At the r²SCAN level, PaCuKS₃ [Cmcm] shows an energy of formation of -1.5 eV per atom.
At the r²SCAN level, PuNiBaS₃ [Cmcm] shows an energy of formation of -1.8 eV per atom.